{"compound": "clean Si(001)-2×1, with its top three layers of Ge", "system": "reaction AsH3(g) → AsH2* + H* (dissociative adsorption) at the two atoms of one dimer (bare Ge and bare Ge), 2.36 nm² cell", "method": "transition-state theory on HSE06-D3(BJ)//r2SCAN+rVV10", "remark": "r2SCAN+rVV10 missed its lab check on barriers", "log rate (base 10, s⁻¹ per free site) with the gas at 1 Torr as the initial state, at 400 °C": 2.9, "log rate (base 10, s⁻¹ per free site) with the gas at 1 Torr as the initial state, at 600 °C": 2.9, "log rate (base 10, s⁻¹ per free site) with the gas at 1 Torr as the initial state, at 800 °C": 2.9, "log rate (base 10, s⁻¹ per free site) with the gas at 1 Torr as the initial state, at 1000 °C": 2.9, "log10 of the surface reaction rate constant in s⁻¹, starting from the adsorbed state, at 400 °C": 6.2, "log10 of the surface reaction rate constant in s⁻¹, starting from the adsorbed state, at 600 °C": 7.6}
{"compound": "monoclinic hafnium zirconate", "space_group": "Pc, no. 7", "system": "F dopant on an O site adjacent to an O vacancy defect (F_O–v_O), polar orthorhombic phase, Hf and Zr in alternate (001) planes, charge 0, spin 1/2, on the O site with 2 Hf and 1 Zr at a mean 2.11 Å and the O site with 2 Hf and 2 Zr at a mean 2.19 Å, about C1 symmetry, nucleus: Zr with 6 O at 2.07 to 2.25 Å, with the most spin", "method": "HSE06", "remark": "hardly checked against measurements for such a metal; much of the isotropic part may be the PAW potential's error; the isotropic part is numerically unsure by about 3 MHz; the orbital term is left out, and may be large; the isotropic part lacks core polarization", "A(⁹¹Zr) principal value (smallest in magnitude) [MHz]": 10.0, "⁹¹Zr principal hyperfine coupling constant of intermediate magnitude [MHz]": 33.7, "A(⁹¹Zr) principal value (largest in magnitude) [MHz]": 41.4}
{"compound": "WC", "space_group": "P-6m2", "system": "WC-type structure, in tension along [10-10], other stresses relaxed", "method": "r²SCAN", "volume change at 15% tensile strain [%]": 10.0, "volume change at 17.5% tensile strain [%]": 12.0, "volume change at 20% tensile strain [%]": 14.0, "volume change at 22.5% tensile strain [%]": 16.1, "volume change at 25% tensile strain [%]": 18.3, "volume change at 27.5% tensile strain [%]": 20.7}
{"compound": "atomic C on the stepped Mo(321) surface", "system": "1.8 C atoms/nm², most stable site", "method": "rev-vdW-DF2", "largest atomic displacement in the host lattice [Å]": 0.28, "lattice distortion energy of the host [eV]": 0.43}
{"compound": "InGaZnO4 quenched into the amorphous state at 270 K ps⁻¹", "system": "O atom (bonded to 2 In and 1 Ga; to 3 In and 1 Ga without the defect; 2.34 Å from the defect) at an O vacancy holding two H (charge 0; as two H on metals; the missing O was bonded to 2 In and 1 Ga; nearest metals Ga at 1.8 Å, In at 2.3 Å, Zn at 2.8 Å, In at 2.9 Å and Zn at 3.5 Å)", "method": "r²SCAN", "remark": "not checked against measurements; a learned potential made the glass; includes a lasting rearrangement of the glass; with the core hole its sign may differ", "initial-state O 1s core-level shift (CLS) from the mean O binding energy in the defect-free film [eV]": 0.25, "O 1s binding energy shift in the initial-state approximation, relative to the same atom without the defect [eV]": -0.14}
{"compound": "ZB AlN containing 25% lanthanum (cation basis)", "system": "stress-free, one quasi-random Al36La12N48 cell", "method": "r2SCAN+rVV10", "remark": "not checked against measurements", "energy referenced to the wurtzite polymorph [meV per formula unit]": 101.2}
{"compound": "initially bare CoSi2(111), ending in a Si-Co-Si trilayer, after adsorbing 3.6 H per nm²", "system": "1.10 nm² cell", "method": "r2SCAN+rVV10", "initial mean Bader charge of surface Si later bonded to 1 added H [e]": 0.41, "mean Bader charge of surface Si bonded to 1 added H, after modification [e]": 0.77, "avg. Si-Co back bond length, surface before modification, intact bonds, surface Si with 1 added H [Å]": 2.264, "mean d(Si–Co) of intact back bonds, post-modification, surface Si with 1 added H [Å]": 2.261}
{"compound": "amorphous Si3N4 with 4.3 NH2 and 4.3 NH per nm²", "system": "reaction Ru(tmm)(CO)3 → Ru(tmm)(CO)2* + CO (Ru(tmm)(CO)3 = tricarbonyl(trimethylenemethane)ruthenium) at a full inhibitor layer of acetylacetone (enol) (bound by Hacac + NH2* → C5H7O2* + NH3; 3.4 per nm²), 1.16 nm² cell, gas at 10 Pa", "method": "transition-state theory on r2SCAN+rVV10", "remark": "not checked against measurements; from a constrained structure, not a true saddle; its edge-sharing tetrahedra may be unusually reactive; one patch of a glass that a learned potential made; the final products' energy is unknown; the slab has a lower form; with estimated vibrations", "log10 of the site-normalized net reaction rate in s⁻¹ at 150 °C, with competing channels neglected": -70.2, "log10 of the site-normalized net reaction rate in s⁻¹ at 250 °C, with competing channels neglected": -56.8, "log10 of the site-normalized net reaction rate in s⁻¹ at 350 °C, with competing channels neglected": -47.7}
{"compound": "gaseous ScI2⁺", "system": "singlet, cation of: scandium diiodide", "method": "ωB97X-D3(BJ)", "harmonic normal-mode frequency no. 1 of 3 counted from the lowest [cm⁻¹]": 51, "harmonic normal-mode frequency no. 2 of 3 counted from the lowest [cm⁻¹]": 306, "harmonic normal-mode frequency no. 3 of 3 counted from the lowest [cm⁻¹]": 394}
{"compound": "TiSi2", "space_group": "Fddd", "system": "C54 structure, axes b < a < c, in shear on (001) along [010], other stresses relaxed", "method": "r²SCAN", "remark": "past the first instability in r2SCAN", "length of the most stretched Si–Si bond at 24.5% shear strain [Å]": 2.782, "length of the most stretched Si–Si bond at 28% shear strain [Å]": 2.836}
{"compound": "diamond cubic Si", "space_group": "Fd-3m", "system": "interstitial Sc, charge 0, spin 3/2, about Td symmetry, nucleus: Sc with 10 Si at 2.50 to 2.79 Å, part of the defect and with the most spin", "method": "r2SCAN on HSE06 geometries", "remark": "not checked against measurements; the ground state is unsure; sensitive to the k-mesh", "eQV_zz/h at the ⁴⁵Sc nucleus [MHz]": 0.00}
{"compound": "dissociation of adsorbed SiH2N(CH3)2 into adsorbed N(CH3)2 and SiH2 on the Si-terminated (112) surface of tetragonal WSi2", "method": "optB88-vdW//rev-vdW-DF2", "remark": "the same calculation in rev-vdW-DF2 missed its lab check", "forward barrier Ea,fwd, referenced to the adsorbed reactant [eV]": 0.40}
{"compound": "tetragonal (P42/nmc) ZrO2:Nb,N with Nb at a cation-site fraction of 12.5% and N at an anion-site fraction of 6.25%", "system": "stress-free, one quasi-random Zr28Nb4O60N4 cell", "method": "HSE06 on r2SCAN+rVV10 geometries", "remark": "not checked against measurements", "HOMO offset relative to the polar orthorhombic Pca2_1 phase, with levels aligned at the anions [eV]": -0.12, "anion-aligned conduction band edge, with the polar Pca21 phase's conduction band edge as zero [eV]": 0.27}
{"compound": "bare (-111) surface of monoclinic HfO2", "system": "reaction Hf* + 2 BF3(g) → [2 B in Hf's place, with 2 F adsorbed]* + HfF4(g) at a top Hf atom (originally bonded to 6 O), 1.31 nm² cell", "method": "HSE06-D3(BJ)//r2SCAN+rVV10", "remark": "not checked against measurements", "ΔE_conv [eV]": -1.73}
{"compound": "gas-phase reaction WF6 + cyclo[NHSiH2NHSiH2] → W(cyclo[NSiH2NHSiH2])F5 + HF", "system": "second reactant: a molecular model of a silazane ring of two Si; surface modeled: silicon nitride", "method": "ωB97X-D3(BJ)", "remark": "a structure keeps a stray imaginary mode", "molar activation entropy from infinitely separated reactants along the singlet reaction path at 1 bar and 298 K [J/(mol K)]": -165.5, "zero-point energy correction to the activation enthalpy from separated reactants (singlet pathway) [kJ/mol]": 0.9}
{"compound": "AlN (wurtzite), Zn content 8.33% and Ta content 4.17% of cation sites", "system": "stress-free, one quasi-random Al42Zn4Ta2N48 cell, uniform polarization reversal through the layered hexagonal structure", "method": "r2SCAN+rVV10", "remark": "not checked against measurements", "energy barrier to polarisation reversal, ΔEb [meV per formula unit]": 211.3, "end-point energy difference of the switching path (final minus initial) at fixed dopant arrangement [meV per formula unit]": 1.9, "spontaneous polarization Ps (half the switched charge along c) [μC cm⁻²]": 132.3}
{"compound": "the 180° domain wall on (10-10) in wurtzite Al0.583In0.417N", "system": "the zigzag inversion boundary IDB*, one random arrangement of 216 sites", "method": "r2SCAN+rVV10", "average bond length of Al in the domain interior [Å]": 1.915, "average bond length of In in the domain interior [Å]": 2.134, "mean bond length of Al at the wall [Å]": 1.907, "mean bond length of In at the wall [Å]": 2.128}
{"compound": "intermediate of the gas-phase abstraction MoO2Br2 + SiH3 → MoO2Br + SiH3Br", "system": "doublet, with both the old and the new bonds, off the path", "method": "PBE0-D3(BJ)//ωB97X-D3(BJ)", "remark": "not checked against measurements", "enthalpy relative to the separated reactants at 298 K [kJ/mol]": -91.8}
{"compound": "pair of neutral V and Pb atoms in vacuum", "system": "lowest electronic state found, relative to the separate atoms", "method": "scalar-relativistic Hartree-Fock", "remark": "not checked against measurements; lacks spin-orbit coupling, which matters here", "potential energy of interaction with the atoms 1 Å apart [eV]": 196.9, "potential energy of interaction with the atoms 1.1 Å apart [eV]": 133.5, "potential energy of interaction with the atoms 1.2 Å apart [eV]": 90.71, "potential energy of interaction with the atoms 1.3 Å apart [eV]": 61.70, "potential energy of interaction with the atoms 1.4 Å apart [eV]": 42.37, "potential energy of interaction with the atoms 1.5 Å apart [eV]": 29.27}
{"compound": "the gas-phase dissociative electron attachment e⁻ + SiF3(NEtMe) → SiF2(NEtMe) + F⁻", "method": "B2GP-PLYP-D3(BJ)//ωB97X-D3(BJ)", "remark": "not checked against measurements", "thermochemical threshold at 0 K [eV]": 3.57}
{"compound": "pair of neutral H and C atoms in vacuum", "system": "lowest electronic state found, positive if the C end is positive", "method": "scalar-relativistic r2SCAN", "net electric dipole at a pair distance of 0.05 Å [D]": 0.01, "net electric dipole at a pair distance of 0.07 Å [D]": 0.04, "net electric dipole at a pair distance of 0.1 Å [D]": 0.13, "net electric dipole at a pair distance of 0.125 Å [D]": 0.26, "net electric dipole at a pair distance of 0.15 Å [D]": 0.40, "net electric dipole at a pair distance of 0.2 Å [D]": 0.53}
{"compound": "the gas-phase dissociative electron attachment e⁻ + SH(OMe) → S(OMe) + H⁻", "method": "CCSD(T)//ωB97X-D3(BJ)", "remark": "not checked against measurements", "thermochemical threshold at 0 K [eV]": 2.54}
{"compound": "the gas-phase ligand exchange WOCl4 + AlI3 → WOCl3I + AlClI2", "method": "PW6B95-D3(BJ) on a saddle from the learned potential OrbMol-v2", "remark": "not checked against measurements; DFT didn't confirm this saddle", "saddle-point electronic energy on the singlet PES relative to the reactant asymptote [kJ/mol]": -22.0}
{"compound": "reaction GeH3(OH)(g) + e⁻ → GeH2(OH)⁺(g) + H(g) + 2e⁻", "method": "CCSD(T)//ωB97X-D3(BJ)", "remark": "not checked against measurements", "thermochemical threshold at 0 K [eV]": 11.05}